DFT results

| crystal | case | method | remark | shortest bond length Hf-O [Å] | longest bond length Hf-O [Å] | shortest bond length Hf-Cl (to the adsorbate) [Å] | longest bond length Hf-Cl (to the adsorbate) [Å] |
|---|---|---|---|---|---|---|---|
| clean monoclinic HfO2(001) slab | surface Hf atom (bonded to 5 O, and to 2 Cl of the adsorbate; 0.8 Å below the adsorbate-free surface's top heavy atom) beside intact adsorbed Si2Cl6, θ = 0.95 nm⁻² | r2SCAN+rVV10 | the surface is metastable, as it has a lower form; at best metastable, as a reacted form is lower | 1.95 | 2.44 | 2.70 | 2.71 |